r2SCAN+rVV10 predicts that tetragonal BaTe3(001) with a cubic TiN(100) overlayer, coincidence cell 2 has a shortest nearest-neighbour distance across the interface of 2.85 angstrom and an interfacial dipole shift of -1.96 eV.

r2SCAN+rVV10 predicts that monoclinic ScNbO4(010) with a hexagonal C(0001) overlayer has a shortest nearest-neighbour distance across the interface of 2.99 angstrom and an interfacial dipole shift of -0.262 eV.

r2SCAN+rVV10 predicts that defect chalcopyrite ZnIn2Te4(100) with a β-Mo2N(001) overlayer has a shortest nearest-neighbour distance across the interface of 2.79 angstrom and an interfacial dipole shift of -1.50 eV.

r2SCAN+rVV10 predicts that rhombohedral BiFeO3(11-20) with a cubic NiAl(110) overlayer has a shortest nearest-neighbour distance across the interface of 1.79 angstrom and an interfacial dipole shift of 0.360 eV.

r2SCAN+rVV10 predicts that cubic CaS(100) with a Heusler Co2MnGe(100) overlayer has a shortest nearest-neighbour distance across the interface of 2.52 angstrom and an interfacial dipole shift of 1.04 eV.

r2SCAN+rVV10 gives rhombohedral Sb2Te3(0001) with a body-centered tetragonal In(101) overlayer a shortest nearest-neighbour distance across the interface of 3.18 angstrom and an interfacial dipole shift of -0.257 eV.

r2SCAN+rVV10 predicts that Fm-3m TiN(100) on Fd-3m Si(100), fit 4 has a shortest nearest-neighbour distance across the interface of 2.53 angstrom and an interfacial dipole shift of -2.27 eV.

r2SCAN+rVV10 predicts that orthorhombic BiF3(101) with a bcc W(110) overlayer has a shortest nearest-neighbour distance across the interface of 2.00 angstrom and an interfacial dipole shift of -0.473 eV.

r2SCAN+rVV10 gives cubic CsPbF3(100) with a bcc V(100) overlayer a shortest nearest-neighbour distance across the interface of 1.92 angstrom and an interfacial dipole shift of 0.399 eV.

r2SCAN+rVV10 gives orthorhombic Sb2S3(100) with a bcc Mo(111) overlayer a shortest nearest-neighbour distance across the interface of 2.32 angstrom and an interfacial dipole shift of -1.05 eV.

r2SCAN+rVV10 predicts that orthorhombic TcP3(100) with a cubic TiN(100) overlayer has a shortest nearest-neighbour distance across the interface of 2.55 angstrom and an interfacial dipole shift of -1.85 eV.

r2SCAN+rVV10 gives orthorhombic SiSe2(110) with a fcc Ag(100) overlayer a shortest nearest-neighbour distance across the interface of 2.74 angstrom and an interfacial dipole shift of 0.447 eV.

r2SCAN+rVV10 gives Fm-3m Ir(110) on P-3m1 La2O3(0001) a shortest nearest-neighbour distance across the interface of 2.06 angstrom and an interfacial dipole shift of 1.23 eV.

r2SCAN+rVV10 gives tetragonal Sr3SiO5(110) with a hexagonal NbAu2(10-10) overlayer, coincidence cell 2 a shortest nearest-neighbour distance across the interface of 1.89 angstrom and an interfacial dipole shift of 2.52 eV.

r2SCAN+rVV10 predicts that cubic Si(100) with an α-SrBr2(001) overlayer has a shortest nearest-neighbour distance across the interface of 2.48 angstrom and an interfacial dipole shift of -0.876 eV.

r2SCAN+rVV10 gives rhombohedral Sr2NBr(10-14) with a hexagonal Re(10-10) overlayer a shortest nearest-neighbour distance across the interface of 1.90 angstrom and an interfacial dipole shift of 3.14 eV.

r2SCAN+rVV10 gives trigonal MgCl2(0001) with a rhombohedral Zr3O(0001) overlayer a shortest nearest-neighbour distance across the interface of 2.89 angstrom and an interfacial dipole shift of 0.409 eV.

r2SCAN+rVV10 gives rhombohedral CaGa2As2(11-20) with a fcc Ag(110) overlayer a shortest nearest-neighbour distance across the interface of 2.54 angstrom and an interfacial dipole shift of 0.541 eV.

r2SCAN+rVV10 gives C2/m CuAl(11-2) on Pbam Ca2SnO4(010) a shortest nearest-neighbour distance across the interface of 1.75 angstrom and an interfacial dipole shift of -0.393 eV.

r2SCAN+rVV10 gives tetragonal Na2HgO2(001) with a marcasite-type NiSb2(010) overlayer a shortest nearest-neighbour distance across the interface of 3.10 angstrom and an interfacial dipole shift of 1.24 eV.

r2SCAN+rVV10 gives Im-3m Nb(110) on C2/m AlNbO4(001) a shortest nearest-neighbour distance across the interface of 2.12 angstrom and an interfacial dipole shift of 0.968 eV.

r2SCAN+rVV10 predicts that trigonal La2O3(01-11) with a NiAs-type RhTe(10-11) overlayer has a shortest nearest-neighbour distance across the interface of 2.20 angstrom and an interfacial dipole shift of 1.40 eV.

r2SCAN+rVV10 predicts that tetragonal BaHfN2(001) with a fcc Cu(100) overlayer, coincidence cell 2 has a shortest nearest-neighbour distance across the interface of 3.14 angstrom and an interfacial dipole shift of 2.44 eV.

r2SCAN+rVV10 gives orthorhombic MgSiN2(100) with a fcc Cu(111) overlayer a shortest nearest-neighbour distance across the interface of 2.10 angstrom and an interfacial dipole shift of 1.05 eV.

r2SCAN+rVV10 gives monoclinic ZnAs2(100) with a fcc Au(111) overlayer a shortest nearest-neighbour distance across the interface of 2.47 angstrom and an interfacial dipole shift of 0.919 eV.

r2SCAN+rVV10 predicts that rhombohedral Ba2BiSbO6(10-14) with a fcc Cu(110) overlayer has a shortest nearest-neighbour distance across the interface of 1.95 angstrom and an interfacial dipole shift of 0.560 eV.

r2SCAN+rVV10 gives cubic PbS(100) with a hexagonal NbAu2(11-20) overlayer a shortest nearest-neighbour distance across the interface of 2.39 angstrom and an interfacial dipole shift of 0.797 eV.

r2SCAN+rVV10 predicts that SnSe(010) [Cmcm] with a fcc Cu(111) overlayer has a shortest nearest-neighbour distance across the interface of 2.66 angstrom and an interfacial dipole shift of 0.817 eV.

r2SCAN+rVV10 predicts that cubic AlP(110) with a fcc Pt(110) overlayer has a shortest nearest-neighbour distance across the interface of 2.20 angstrom and an interfacial dipole shift of 0.628 eV.

r2SCAN+rVV10 gives L-Mg2NF(101) with an orthorhombic Co2Si(101) overlayer a shortest nearest-neighbour distance across the interface of 1.82 angstrom and an interfacial dipole shift of 2.35 eV.

r2SCAN+rVV10 gives P-6m2 WN(0001) on P63/mmc BaAgSb(0001) a shortest nearest-neighbour distance across the interface of 2.63 angstrom and an interfacial dipole shift of 5.66 eV.

r2SCAN+rVV10 gives cubic Si(111) with a cubic KBr(100) overlayer a shortest nearest-neighbour distance across the interface of 2.45 angstrom.